Computed values

At the DFT (r2SCAN) level, the 119Sn Mössbauer spectrum of Y6RhSn2 (P-62m) shows an isomer shift against CaSnO3 or SnO2 (Sn) of 1.79 mm/s, a quadrupole splitting (Sn) of -0.58 mm/s, a field gradient Vzz (Sn) of 6.98 ×10²¹ V/m² and a field gradient's asymmetry (Sn) of 0.00.
According to r2SCAN+rVV10, the 119Sn Mössbauer spectrum of orthorhombic Sn2AuCuSe4 (Fmm2) has an isomer shift against CaSnO3 or SnO2 (Sn) of 2.92 mm/s, a quadrupole splitting (Sn) of 0.34 mm/s, a field gradient Vzz (Sn) of -4.06 ×10²¹ V/m² and a field gradient's asymmetry (Sn) of 0.24.
According to DFT (r2SCAN), the 119Sn Mössbauer spectrum of rhombohedral SnGa2Au4 (R-3m) has an isomer shift against CaSnO3 or SnO2 (Sn) of 1.99 mm/s, a quadrupole splitting (Sn) of 0.40 mm/s, a field gradient Vzz (Sn) of -4.80 ×10²¹ V/m² and a field gradient's asymmetry (Sn) of 0.00.
At the DFT (r2SCAN) level, the 119Sn Mössbauer spectrum of monoclinic Sn2AuBa8 (C2/m) shows an isomer shift against CaSnO3 or SnO2 (Sn) of 1.93 mm/s and a field gradient's asymmetry (Sn) of 0.85.